Simulation summary

Q: What does RPBE on r2SCAN geometries give for the point defect Pt_Ru in Al3 Ru2 (I4/mmm) (rich limits set by the pure elements or spontaneous vacancies, ignoring other compounds) (remark: not checked against measurements)?
A: The dissolution energy of Pt from bulk Pt (Ru-rich) is -0.84 eV and the dissolution energy of Pt from bulk Pt (Al-rich) is -2.52 eV.

Q: What does RPBE on r2SCAN geometries give for the point defect Ti_Al in Al1 Ir1 (Pm3̄m) (remark: not checked against measurements)?
A: The dissolution energy of Ti with elemental bulk Ti and Al as reference states is 0.13 eV.

Q: What does PBEsol on r2SCAN geometries give for the point defect Crᵢ in Ru1 Si1 (Pm3̄m) (remark: not checked against measurements; it pushes an atom of Si off its site)?
A: The dissolution energy of Cr, referenced to bulk Cr is 6.80 eV.

Q: What does DFT (r2SCAN) give for Ag on Ta's site in TaN (P-62m) (the lowest of the inequivalent sites, rich limits set by the pure elements or spontaneous vacancies, ignoring other compounds) (remark: not checked against measurements; may not be converged with the cell's size)?
A: The dissolution energy of Ag from bulk Ag (Ta-rich) is 4.73 eV and the dissolution energy of Ag from bulk Ag (N-rich) is 2.04 eV.

Q: What does RPBE on r2SCAN geometries give for the point defect Crᵢ in C1 Mo1 (P6̄m2) (remark: not checked against measurements)?
A: The dissolution energy of Cr, referenced to bulk Cr is 6.32 eV.

Q: What does RPBE on r2SCAN geometries give for the point defect Pt_Si in Si2 Zr1 (Cmcm) (the lowest of the inequivalent sites) (remark: not checked against measurements)?
A: The dissolution energy of Pt with elemental bulk Pt and Si as reference states is -0.98 eV.

Task: estimate the RPBE on rescaled r2SCAN geometries result for N bound to the Nb vacancy in Al3 Nb1 (I4/mmm) (N next to 5 Al, including the vacancy's formation, N taken from NH3 with release of H2, removed Nb referred to the pure element) (remark: not checked against measurements).
Answer: solution energy without ZPE correction 3.05 eV and dissolution energy with r2SCAN zero-point correction 2.63 eV

Q: What does PBEsol on r2SCAN geometries give for the point defect Fe_N in N1 Zr1 (Fm3̄m) (remark: not checked against measurements)?
A: The solution energy of Fe relative to bulk Fe and N₂ is 6.16 eV.

Q: What does r2SCAN+rVV10 on rescaled r2SCAN geometries give for Cl trapped at a vacancy of B in HfB2 (P6/mmm) (Cl next to 1 B, including the vacancy's formation, Cl taken from HCl with release of H2, removed B referred to the pure element) (remark: not checked against measurements)?
A: The solution energy without ZPE correction is 9.92 eV and the dissolution energy with r2SCAN zero-point correction is 9.93 eV.

Task: estimate the RPBE on rescaled r2SCAN geometries result for the point defect Cᵢ in Al1 N2 Ti1 (I4₁/amd) (most stable site, C taken from diamond) (remark: not checked against measurements).
Answer: solution energy without ZPE correction 4.36 eV

Q: What does RPBE on r2SCAN geometries give for the point defect Znᵢ in C1 N1 Ti2 (I4₁/amd) (an ordered alloy) (remark: not checked against measurements)?
A: The dissolution energy of Zn, referenced to bulk Zn is 7.81 eV.

Q: What does DD-PBE0 on r2SCAN geometries give for an Rh atom dissolved interstitially in amorphous Na₂Si₂O₅ (charge -1, Fermi level at mid-gap, mean over cells' lowest sites) (remark: not checked against measurements; a learned potential made the glass)?
A: The incorporation energy relative to an isolated Rh atom is 0.46 eV.

Q: What does r2SCAN+rVV10 on r2SCAN geometries give for one extra Mo atom in a BPSG network with three B and two P to every 14 Si (charge +2, Fermi level at mid-gap, mean over cells' lowest sites) (remark: not checked against measurements; the glass is a bond-switching model)?
A: The heat of solution relative to bulk Mo is 3.86 eV and the incorporation energy relative to an isolated Mo atom is -2.13 eV.

Task: estimate the optB86b-vdW on r2SCAN geometries result for Hf on Si's site in TiSi2 (Cmcm) (the lowest of the inequivalent sites, rich limits set by the pure elements or spontaneous vacancies, ignoring other compounds) (remark: not checked against measurements).
Answer: dissolution energy of Hf from bulk Hf (Ti-rich) 0.12 eV and dissolution energy of Hf from bulk Hf (Si-rich) 0.97 eV

Task: estimate the PBEsol on r2SCAN geometries result for Au on Nb's site in NbSi2 (P6222) (remark: not checked against measurements).
Answer: dissolution energy of Au with elemental bulk Au and Nb as reference states 3.36 eV

Task: estimate the r2SCAN+rVV10 on rescaled r2SCAN geometries result for interstitial O in Ta5N6 (P63/mcm) (most stable site, O taken from H2O with release of H2) (remark: not checked against measurements; the real crystal is probably full of vacancies, unlike this ideal one).
Answer: solution energy without ZPE correction 3.08 eV and dissolution energy with r2SCAN zero-point correction 2.88 eV